The (110) surface of MoPt3 [Pmmm] (4.5 Å film) was studied in r²SCAN+SOC, where its calculated bandgap energy equals 0.00 eV.
A titanium atom occupying a tin lattice site (TiSn) in NaCl-type stannous telluride (substitution level 1/16) was studied in hybrid DFT (HSE06) (remark: doubtful: the moment doesn't fit the electron count, so bands are partly filled on this k-mesh), where its calculated energy gap between occupied and unoccupied states equals 0.000 eV, its net μ_spin per cell equals 1.75 Bohr magnetons and its highest spin moment of any atom equals 1.579 Bohr magnetons.
A chlorine atom occupying an oxygen lattice site (ClO) (site 4 of 6) in orthorhombic ZrW₂O₈ (zirconium tungstate) [Pmn2₁] (substitution level 1/32) was studied in DFT-PBEsol, where its ΔE_sub equals 1.97 eV.
Within DFT-PBEsol, the (11-20) surface of NiAs-type cobalt monoantimonide (9.6-Å-thick slab) is found to have a mean density of states in a window of roughly ±0.4 eV centred on EF of 1.113 states/eV per atom.
Within DFT (r2SCAN), Cu2Mo2O7 [P-1] is found to have an enthalpy of formation of -1.64 eV/atom.
A manganese atom occupying a nickel lattice site (MnNi) in tetragonal Sc₃Ru₂Ni [P4/mmm] (substitution level 1/4) was studied in MACE-MPA-0 (machine-learned potential), where its ΔE_sub equals 1.30 eV.
tetragonal Nb₅Al₃ [I4/mcm] was studied in DFT (r2SCAN), where its enthalpy of formation equals -0.32 eV/atom.
The (101) surface of tetragonal Mg₂Pt [I4/mcm] (14.7-Å-thick slab) was studied in hybrid DFT (HSE06) (remark: doubtful: it includes the strain energy of another functional's geometry), where its γ_surf equals 1.20 J m-2.